Computed values

ZrRhSi (No. 62)
functional: r2SCAN
interband ε2 (0.5 eV): 30
interband ε2 (0.75 eV): 21
interband ε2 (1 eV): 24
interband ε2 (1.25 eV): 28
interband ε2 (1.5 eV): 27
interband ε2 (2 eV): 22

LaIrPtIn5 (No. 44)
functional: r2SCAN
energy of formation: -0.58 eV per atom

Ni2PdGe2 (No. 6)
functional: r2SCAN
nearest neighbours (Ni–Ge): 2.35 Å
nearest neighbours (Pd–Ge): 2.44 Å

Ni8IrPt2 (No. 2)
functional: r2SCAN
resistivity times mean free path along worst axis: 11.3 ×10⁻¹⁶ Ω m²
spin polarisation of current: 35 %